Calculated properties

Mg3Ga8 [Immm] by DFT-r2SCAN => interband part of Im ε(ω) at a photon energy of 0.5 eV 44, interband part of Im ε(ω) at a photon energy of 0.75 eV 40, interband part of Im ε(ω) at a photon energy of 1 eV 37, interband part of Im ε(ω) at a photon energy of 1.25 eV 29, interband part of Im ε(ω) at a photon energy of 1.5 eV 29, interband part of Im ε(ω) at a photon energy of 2 eV 31
Pt2Ag5Au4 [P2/m] by DFT-r2SCAN => interband part of Im ε(ω) at a photon energy of 3 eV 8.3, interband part of Im ε(ω) at a photon energy of 5 eV 4.8
LaHfCu [P4/nmm, No. 129] by DFT-r2SCAN => interband part of Im ε(ω) at a photon energy of 0.5 eV 48, interband part of Im ε(ω) at a photon energy of 0.75 eV 48, interband part of Im ε(ω) at a photon energy of 1 eV 37, interband part of Im ε(ω) at a photon energy of 1.25 eV 30, interband part of Im ε(ω) at a photon energy of 1.5 eV 26, interband part of Im ε(ω) at a photon energy of 2 eV 18
Au<sub>2</sub>ZrSn [P4/mmm, No. 123] by DFT-r2SCAN => interband part of Im ε(ω) at a photon energy of 0.5 eV 38, interband part of Im ε(ω) at a photon energy of 0.75 eV 34, interband part of Im ε(ω) at a photon energy of 1 eV 26, interband part of Im ε(ω) at a photon energy of 1.25 eV 19, interband part of Im ε(ω) at a photon energy of 1.5 eV 17, interband part of Im ε(ω) at a photon energy of 2 eV 20
Pd6Ag5Au [Cmmm] by DFT-r2SCAN => interband part of Im ε(ω) at a photon energy of 0.5 eV 16, interband part of Im ε(ω) at a photon energy of 0.75 eV 15, interband part of Im ε(ω) at a photon energy of 1 eV 19, interband part of Im ε(ω) at a photon energy of 1.25 eV 18, interband part of Im ε(ω) at a photon energy of 1.5 eV 16, interband part of Im ε(ω) at a photon energy of 2 eV 13
Sr3Y4S8 [C2/m] by r²SCAN+rVV10 => interband part of Im ε(ω) at a photon energy of 3 eV 0.16, interband part of Im ε(ω) at a photon energy of 5 eV 4.0
ZrNb<sub>2</sub>Sn [Cmcm, No. 63] by DFT-r2SCAN => interband part of Im ε(ω) at a photon energy of 0.5 eV 70, interband part of Im ε(ω) at a photon energy of 0.75 eV 45, interband part of Im ε(ω) at a photon energy of 1 eV 30, interband part of Im ε(ω) at a photon energy of 1.25 eV 25, interband part of Im ε(ω) at a photon energy of 1.5 eV 27, interband part of Im ε(ω) at a photon energy of 2 eV 23
ScRh4ZnGa2 [P4/mmm] by DFT-r2SCAN => interband part of Im ε(ω) at a photon energy of 0.5 eV 26, interband part of Im ε(ω) at a photon energy of 0.75 eV 23, interband part of Im ε(ω) at a photon energy of 1 eV 25, interband part of Im ε(ω) at a photon energy of 1.25 eV 24, interband part of Im ε(ω) at a photon energy of 1.5 eV 22, interband part of Im ε(ω) at a photon energy of 2 eV 18